formula & symmetry & theory & net moment [μB/atom] \\
\hline
BaSrAu & P3m1 & r²SCAN+rVV10 & 0.07 \\
SrMn7O12 & Im-3 & r²SCAN+U & 1.35 \\
Fe2InO4 & P2/c & r2SCAN & 0.00 \\
Mn3O5 & P-1 & r²SCAN+U & 1.38 \\
LaTi2O5 & Pmmn & r2SCAN & 0.00 \\
GaVSe3 & P21/m & r²SCAN+rVV10 & 0.00 \\
stage-1 EuC6 & - & r2SCAN & 0.00 \\
BaFe2(P2O7)2 & P-1 & r²SCAN+U & 0.00 \\
Ruddlesden–Popper Sr3V2O7 & - & r²SCAN+U & 0.00 \\
LiV2O4 & Fd-3m & r2SCAN & 0.43 \\
La3N2 & P-3m1 & r²SCAN+rVV10 & 0.14 \\
V2P5O16 & P2/c & r2SCAN & 0.13 \\
Sr2FeO3F & P4/nmm & r²SCAN+U & 0.00 \\
NiSb2O4 & P42/mbc & r²SCAN+U & 0.00 \\
Mn3Cr(PO4)6 & R3 & r2SCAN & 0.09 \\
Ti5S8 & C2/m & r2SCAN & 0.00 \\